DFT results

- ordered Ca4Mg2.5Zn0.5 (Cmmm), at p = 4 GPa: LDA calculated band gap 0.0 eV
- MgHg7S4Se4 (P3m1), (11-20) in-plane biaxial strain of +2.4%, no out-of-plane cell relaxation: PET-OMat-S (machine-learned potential) energy difference ΔE with respect to the unstrained lattice 9.827 meV per atom, direction-averaged in-plane stress σip (positive for tension) 2.197 GPa
- Ba2ScAuO6 (Fm-3m): MACE-MPA-0 (machine-learned potential) speed of sound (longitudinal, polycrystalline) 5.644 km/s, polycrystalline transverse sound velocity 3.130 km/s, θD^el 428.4 K
- ScSe (P63/mmc), in the unit cell of ScTe: rev-vdW-DF2 (remark: doubtful) mean Fermi velocity ⟨vF⟩ 2.300 10⁵ m/s